Simulation summary

Calculations on anatase TiO2 (I41/amd) with Ge on 1.56% of the Ti sites (4.6×10²⁰ cm⁻³) (periodic array of neutral dopants, at the undoped r2SCAN lattice, no spin-orbit coupling) with TASK on r2SCAN geometries (remark: not checked against measurements) yield an rms electron–impurity matrix element times supercell volume at momentum transfer 0.66 Å⁻¹, 0.12 eV from the band edge of 44 eV Å³. With LAK on r2SCAN geometries, we obtain for wurtzite CdSe (P63mc) with Br on 2.78% of the Se sites (4.9×10²⁰ cm⁻³) (periodic array of neutral dopants, at the undoped r2SCAN+rVV10 lattice, no spin-orbit coupling) (remark: not checked against measurements) an rms electron–impurity matrix element times supercell volume at momentum transfer 0.45 Å⁻¹, 0.98 eV from the band edge of 54 eV Å³. With LAK on r2SCAN geometries, we obtain for 4H-SiC:S (P63mc, [S] = 1.3×10²¹ cm⁻³, 2.78% of Si sites) (ordered neutral dopants, h site next to 4 C, undoped-host r2SCAN lattice, site symmetry Cs, no SOC) (remark: not checked against measurements; another form is close in energy, and other methods may prefer it) an rms electron–impurity matrix element times supercell volume at momentum transfer 0.79 Å⁻¹, 0.40 eV from the band edge of 43 eV Å³. With TASK on r2SCAN geometries, we obtain for Zn<sub>2</sub>SnO<sub>4</sub> (P<sub>4122</sub>) with Ce at 6.25% of the Sn positions and a dopant density of 7.7×10^20 cm^-3 (non-SOC calculation, ordered array of neutral impurities, host at its undoped r2SCAN lattice constants) (remark: not checked against measurements) an rms electron–impurity matrix element times supercell volume at momentum transfer 0.63 Å⁻¹, 1.11 eV from the band edge of 62 eV Å³. Calculations on substitutionally doped 2H-WSe<sub>2</sub> (P63/mmc, S on Se, site fraction 6.25%, N_S = 2.0×10²¹ cm⁻³) (non-SOC calculation, bulk layered phase, ordered array of charge-neutral dopants, undoped lattice constants from r2SCAN+rVV10) with HSE06 on r2SCAN+rVV10 geometries (remark: not checked against measurements) yield an rms electron–impurity matrix element times supercell volume at momentum transfer 1.10 Å⁻¹, 0.03 eV from the band edge of 3 eV Å³. Calculations on cubic ZnS (F-43m) with Br at 1.56% of the S positions and a dopant density of 4.0 × 10²⁰ /cm³ (non-SOC calculation, ordered array of neutral impurities, host at its undoped r2SCAN lattice constants) with DFT (r2SCAN) (remark: not checked against measurements) yield an rms electron–impurity matrix element times supercell volume at momentum transfer 0.51 Å⁻¹, 0.81 eV from the band edge of 67 eV Å³. Calculations on Zn<sub>2</sub>SnO<sub>4</sub> (P<sub>4122</sub>) with 12.5% Si substitution for Sn (1.5×10²¹ cm⁻³) (non-SOC calculation, ordered array of neutral impurities, host at its undoped r2SCAN lattice constants) with HSE06 on r2SCAN geometries (remark: not checked against measurements) yield an rms electron–impurity matrix element times supercell volume at momentum transfer 0.81 Å⁻¹, 1.69 eV from the band edge of 44 eV Å³. Calculations on bulk GaN (P63mc) in which phosphorus occupies 6.25% of the nitrogen positions (impurity density 2.7×10²¹ cm⁻³) (non-SOC calculation, ordered array of neutral impurities, host at its undoped r2SCAN lattice constants) with TASK on r2SCAN geometries (remark: not checked against measurements) yield an rms electron–impurity matrix element times supercell volume at momentum transfer 0.61 Å⁻¹, 1.21 eV from the band edge of 45 eV Å³. With LAK on r2SCAN+rVV10 geometries, we obtain for HfS<sub>2</sub>(P-3m1):Re_Hf 4.17%, 6.2×10²⁰ cm⁻³ (non-SOC calculation, bulk layered phase, ordered array of charge-neutral dopants, undoped lattice constants from r2SCAN+rVV10) (remark: not checked against measurements) an rms electron–impurity matrix element times supercell volume at momentum transfer 1.00 Å⁻¹, 0.00 eV from the band edge of 13 eV Å³. With LAK on r2SCAN geometries, we obtain for MgZnO2 (Pmc21) with F on 6.25% of the O sites (2.6×10²¹ cm⁻³) (ordered alloy, periodic array of neutral dopants, site beside 2 Mg and 2 Zn, at the undoped r2SCAN lattice, site symmetry m, no spin-orbit coupling) (remark: not checked against measurements; another form is close in energy, and other methods may prefer it) an rms electron–impurity matrix element times supercell volume at momentum transfer 0.96 Å⁻¹, 1.88 eV from the band edge of 29 eV Å³. With DFT (r2SCAN), we obtain for cubic SrTiO<sub>3</sub> (Pm-3m) with La at 3.7% of the Sr positions and a dopant density of 6.2 × 10²⁰ /cm³ (non-SOC calculation, ordered array of neutral impurities, host at its undoped r2SCAN lattice constants) (remark: not checked against measurements; forms that distort the whole host were lower) an rms electron–impurity matrix element times supercell volume at momentum transfer 0.54 Å⁻¹, 0.04 eV from the band edge of 2 eV Å³. With DFT (r2SCAN), we obtain for wurtzite CdSe (P63mc) with I on 1.39% of the Se sites (2.4×10²⁰ cm⁻³) (periodic array of neutral dopants, at the undoped r2SCAN+rVV10 lattice, no spin-orbit coupling) (remark: not checked against measurements) an rms electron–impurity matrix element times supercell volume at momentum transfer 0.30 Å⁻¹, 0.56 eV from the band edge of 77 eV Å³.